DFT results

Formula; Symmetry; System; Method; Remark; Result
high-temperature clinoenstatite (MgSiO3); C2/c; -; optB88-vdW; -; hole mass (harmonic mean over directions) 3.284 m_e
tetragonal MgCrO₄ (magnesium chromate); I4₁/amd; -; PBEsol; -; hole mass (harmonic mean over directions) 3.548 m_e
monoclinic Y₂Sc₂GaN₅; C2/m; -; r2SCAN; -; hole mass (harmonic mean over directions) 0.509 m_e
ZrSi3O8; Fmm2; +3% biaxial strain in the (100) plane, other dimensions held; GLLB-SC; doubtful; hole mass (harmonic mean over directions) 2.260 m_e
hexagonal YCl₃ (yttrium(III) chloride); P6₃/m; -2.4% uniaxial strain along [0001]; PBEsol; doubtful; hole mass (harmonic mean over directions) 1.158 m_e
Cs2SnBr6; Fm-3m; -; rVV10; doubtful; hole mass (harmonic mean over directions) 1.064 m_e
trigonal WSSe; P-3m1; +1% biaxial strain in the (0001) plane; GFN1-xTB (tight binding); -; "hole mass (harmonic mean over directions) 0.717 m_e; energy relative to the unstrained cell 2.418 meV/atom; mean in-plane stress, positive in tension 2.111 GPa"
β-bismuth monoiodide; -; +0.5% uniaxial strain along [100]; LDA; -; hole mass (harmonic mean over directions) 0.722 m_e
orthorhombic MnAl₂Te₄; Fmm2; -1.6% biaxial strain in the (001) plane; PBE; doubtful; hole mass (harmonic mean over directions) 0.349 m_e
Ge3Si3N8; Pm; +1.5% biaxial strain in the (001) plane, other dimensions held; PBEsol; -; "hole mass (harmonic mean over directions) 1.204 m_e; energy relative to the unstrained cell 7.610 meV/atom; mean in-plane stress, positive in tension 7.170 GPa"
SbScSe2Te; R3m; -; PBE+D3(BJ); -; hole mass (harmonic mean over directions) 0.546 m_e
monoclinic WMo₃S₆Se₂; Cm; at 2 GPa; PBE; -; hole mass (harmonic mean over directions) 0.713 m_e